Computed values

- tetragonal Cu₃InTe₄ (102) (space group No. 121): DFT (r2SCAN) (remark: on (102), nearest to Te) barrier to splitting gaseous H2 in r2SCAN 0.829 eV
- Hf6CoAl2 (space group P-62m), (11-20) surface: DFT (r2SCAN) (remark: on the first side of (11−20), with the saddle 0.33 eV below the gas) barrier to splitting gaseous H2 in r2SCAN 0 eV
- tetragonal Ga₂LaMg₆ (112) (space group No. 123): DFT (r2SCAN) (remark: on (112), next to La) barrier to splitting gaseous H2 in r2SCAN 0.02 eV, barrier to splitting adsorbed H2 in r2SCAN 0.16 eV, transition-state energy for splitting H2 in r2SCAN 0.02 eV
- CuZnAuSiTeSe2S (space group P21), (100) surface: DFT (r2SCAN) (remark: on (100), next to Au) barrier to splitting gaseous H2 in r2SCAN 0.757 eV, energy of H2's fragments side by side in r2SCAN 0.47 eV, transition-state energy for splitting H2 in r2SCAN 0.76 eV
- tetragonal Cu₄Si (121) (space group No. 87): DFT (r2SCAN) (remark: on (121), next to Cu) barrier to splitting gaseous H2 in r2SCAN 0.408 eV, energy of H2's fragments side by side in r2SCAN -0.72 eV, transition-state energy for splitting H2 in r2SCAN 0.41 eV
- cubic NZn₃Zr₃ (111) (space group No. 227): the study of a molecule's splitting in DFT (r²SCAN, on a path from the gas that only a learned potential relaxed) (remark: on the ZrZn side of (111)) barrier to splitting gaseous H2 in r2SCAN 0 eV
- monoclinic Ag₆In (311̄) (space group No. 12): DFT (r2SCAN) (remark: on (31−1), nearest to Ag) barrier to splitting gaseous H2 in r2SCAN 1.112 eV, transition-state energy for splitting H2 in r2SCAN 1.11 eV, energy of H2's fragments side by side in r2SCAN 0.21 eV
- orthorhombic BN₂Ti₄ (130) (space group No. 63): DFT (r2SCAN) (remark: on (130), with the saddle 0.29 eV below the gas) barrier to splitting gaseous H2 in r2SCAN 0 eV
- rhombohedral Ca₃IrO₆ (011̄2) (space group No. 148): DFT (r2SCAN) (remark: on (01−12), with the saddle 0.02 eV below the gas) barrier to splitting gaseous H2 in r2SCAN 0 eV
- β-silver orthovanadate (110): DFT (r2SCAN) (remark: on (110), with the saddle 0.06 eV below the gas) barrier to splitting gaseous H2 in r2SCAN 0 eV
- L12 MnPt₃ (111): DFT (r2SCAN) (remark: on (111), with the saddle 0.01 eV below the gas) barrier to splitting gaseous H2 in r2SCAN 0 eV
- tetragonal In₃KMg (103) (space group No. 119): DFT (r2SCAN) (remark: on the In side of (103), next to In and K) barrier to splitting gaseous H2 in r2SCAN 0.478 eV, transition-state energy for splitting H2 in r2SCAN 0.48 eV, energy of H2's fragments side by side in r2SCAN -0.09 eV
- monoclinic N₃O₂Zr₈ (100) (space group No. 12): the study of a molecule's splitting in DFT (r²SCAN, on a path from the gas that only a learned potential relaxed) (remark: on (100)) barrier to splitting gaseous H2 in r2SCAN 0 eV
- tetragonal Mg₂SnZr (001) (space group No. 129): DFT (r2SCAN) (remark: on the Sn side of (001), next to Sn) barrier to splitting gaseous H2 in r2SCAN 0.81 eV, transition-state energy for splitting H2 in r2SCAN 0.81 eV, energy of H2's fragments side by side in r2SCAN 0.14 eV
- tetragonal Ga₂GeTe (110) (space group No. 122): DFT (r2SCAN) (remark: on (110), nearest to Ga and Ge) barrier to splitting gaseous H2 in r2SCAN 0.809 eV, transition-state energy for splitting H2 in r2SCAN 0.81 eV
- pyrite-type zinc diselenide (100): DFT (r2SCAN) (remark: on (100), nearest to Se) barrier to splitting gaseous H2 in r2SCAN 1.144 eV, energy of H2's fragments side by side in r2SCAN 0.12 eV, transition-state energy for splitting H2 in r2SCAN 1.14 eV